DFT results

Crystal, System, Theory, Remark, Result
non-crystalline SiO2 with 4.1 surface OH groups per square nanometer, "reaction O-H* + HfCp2Cl2 → O-Hf(C5H5)Cl2* + CpH (HfCp2Cl2 = dichlorobis(cyclopentadienyl)hafnium) at a full inhibitor layer of bis(dimethylamino)dimethylsilane (bound by SiMe2(NMe2)2 + H* → SiC4H12N* + C2H7N; 2.1 per nm²), simulation cell cross-section 1.45 nm²", optB88-vdW//r²SCAN+rVV10, not checked against measurements; one patch of a glass that a learned potential made; the slab has a lower form, "E_TS − E(separated reactants) 1.28 eV; activation energy from the adsorbed state 2.44 eV; shift of the transition-state energy by the inhibitor, inhibited less uninhibited surface, each at its best site 1.37 eV; energy of the adsorbed products relative to the separated reactants 0.71 eV; overall energy change of reaction from isolated reactants to isolated products 0.23 eV"
wurtzite AlN with Zn on 25% of the cation sites and W on 8.33% of the cation sites, "stress-free, one quasi-random Al32Zn12W4N48 cell", r²SCAN+rVV10, -, density ρ 4.779 g/cm3
am-InGaZnO4, "In atom (neighbours O at 2.12, 2.17, 2.21, 2.32 and 2.35 Å; H at 1.87 Å; nearest metal Zn at 3.04 Å; 1.87 Å from the defect) at an O vacancy holding one H (charge 0; as H on metal; the missing O was bonded to 1 In, 1 Ga and 1 Zn; nearest metals In at 1.9 Å, Zn at 2.0 Å, Ga at 2.3 Å, In at 2.8 Å and In at 3.5 Å)", r2SCAN meta-GGA, a learned potential made the glass; it may ionize in a larger cell; this form is never the stable one in HSE06, s-channel spin population in the atom's projector augmented-wave sphere 0.021 electrons; p contribution to the atom's net spin in its projector augmented-wave (PAW) sphere 0.020 electrons; d component of the site-projected spin magnetisation (PAW sphere) 0.006 electrons
amorphous In-Ga-Zn-O (In:Ga:Zn = 1:1:2), "O atom (bonded to 1 Ga and 3 Zn; 3.52 Å from the defect) at an O vacancy (charge +2; the missing O was bonded to 1 In, 1 Ga and 2 Zn; nearest metals Zn at 1.8 Å, In at 2.3 Å, Zn at 2.5 Å, Zn at 3.0 Å and Ga at 3.1 Å)", r2SCAN meta-GGA, such values missed their lab check; a learned potential made the glass; includes a lasting rearrangement of the glass, C_Q(¹⁷O) -2.66 MHz; η (EFG) 0.53
an isolated pair of neutral Na and Rh atoms, "lowest electronic state found, head-on collision, by centre-of-mass energy", scalar-relativistic Hartree-Fock, not checked against measurements, r_min at 1 eV 2.140 Å; r_min at 3 eV 1.849 Å; r_min at 10 eV 1.522 Å; r_min at 30 eV 1.239 Å; r_min at 100 eV 0.963 Å; r_min at 300 eV 0.715 Å
a-In-Ga-O (cation ratio In:Ga = 2:1), "13 O atoms (those within 4 Å of the defect) at an O vacancy (charge 0; the missing O was bonded to 1 In and 2 Ga; nearest metals In at 1.7 Å, Ga at 1.8 Å, Ga at 2.5 Å, Ga at 3.3 Å and In at 3.4 Å)", r2SCAN meta-GGA, not checked against measurements; a learned potential made the glass; includes a lasting rearrangement of the glass, average initial-state O 1s core-level binding energy shift relative to the same atoms in the defect-free structure -0.02 eV
isolated neutral Fe–Sn atom pair, "ΔE = E_pair − ΣE_atom, lowest electronic state identified", scalar-relativistic ωB97M-V, not checked against measurements, E_int at R = 0.3 Å 8232.8 eV; E_int at R = 0.35 Å 5552.3 eV; E_int at R = 0.4 Å 3876.9 eV; E_int at R = 0.45 Å 2801.3 eV; E_int at R = 0.5 Å 2040.6 eV; E_int at R = 0.6 Å 1083.6 eV
a-In-Ga-O (cation ratio In:Ga = 1:2), "In atom (neighbours O at 2.08, 2.10, 2.11, 2.14 and 2.25 Å; nearest metal Ga at 2.98 Å; 4.78 Å from the defect) at an O vacancy holding two H (charge +1; as H2; the missing O was bonded to 4 Ga; nearest metals Ga at 1.9 Å, Ga at 2.2 Å, Ga at 2.3 Å, Ga at 2.3 Å and Ga at 3.3 Å)", HSE06 on r²SCAN geometries, a learned potential made the glass; this form is never the stable one in HSE06, s-channel spin population in the atom's projector augmented-wave sphere 0.003 electrons; p contribution to the atom's net spin in its projector augmented-wave (PAW) sphere 0.002 electrons; d component of the site-projected spin magnetisation (PAW sphere) 0.001 electrons
antipolar Pbca phase of Hf0.5Zr0.5O2 with Ga substituted on 6.25% of the cation sites and 1.56% of the O sites vacant for charge compensation, "in-plane cell vectors of the polar phase's (001) plane scaled by +2% biaxial strain, own orientation of lowest energy, one special quasi-random Hf15Zr15Ga2O63 cell", GGA-PBEsol, not checked against measurements, relative energy (polar Pca2_1 film = 0) -5.9 meV per formula unit
alpha-Si3N4, "P at an interstitial site, μ_i = μ_i(pure element) for every species", rev-vdW-DF2 with HSE06 band edges, a lower state may be missing; not checked against measurements, defect formation energy with E_F halfway between the VBM and CBM 4.88 eV; equilibrium charge state for a mid-gap Fermi level 0.00 e
hydroxylated m-ZrO2(-111) with 4.5 × 10¹⁴ bridging OH/cm², "reaction O-H* + MoO2Cl2 → O-MoO2Cl* + HCl, simulation cell cross-section 1.33 nm²", rev-vdW-DF2//r²SCAN+rVV10, r2SCAN+rVV10 missed its lab check on barriers; a higher saddle may lie on the way; the saddle covers only part of the step, E_TS − E(separated reactants) -1.71 eV
H⁺ release from C6H9NO6 forming C6H8NO6⁻ in aqueous medium, "ligand, in any protonation state: nitrilotriacetate", r²SCAN-D4/SMD//B3LYP-D4 with no outer waters and a literature proton hydration energy, the same calculation in ωB97M-V/SMD missed its lab check; the method's mean absolute error on like measurements is 3.4 log units, pKa (25 °C) 2.4